Calculated properties

O2 adsorbed on Ru(10-15) precovered with 2.4 Me-amd per nm², 1.69 nm² cell, Me-amd: N,N'-dimethylacetamidinate by r²SCAN+rVV10//rev-vdW-DF2 (remark: the same calculation in rev-vdW-DF2 missed its lab check on clean surfaces; an adsorbed state may be short-lived; it may split as it lands; the clean surface's cell may differ in width) → adsorption energy relative to that on the clean surface (positive = destabilized) 0.29 eV